Mo((CH3)3CN)2 adsorbed on Mo/Si-terminated tetragonal MoSi2(110)
functional: rev-vdW-DF2
shortest bond from adsorbate Mo to surface Si: 2.36 Å
shortest bond from adsorbate Mo to surface Mo: 2.85 Å
shortest bond from adsorbate N to surface Mo: 2.02 Å
longest C-C bond length within the adsorbate: 1.54 Å
longest Mo-N bond length within the adsorbate: 1.99 Å
C-N bond length within the adsorbate: 1.47 Å

MoI adsorbed on the Si-terminated Mo3Si(110) surface precovered with 11.8 Si atoms/nm², slab cell with a surface area of 1.35 nm²
functional: rev-vdW-DF2
remark: the surface itself rearranges
shortest bond from adsorbate Mo to surface Si: 2.50 Å
shortest bond from adsorbate Mo to surface Mo: 2.87 Å
Mo-I bond length within the adsorbate: 2.72 Å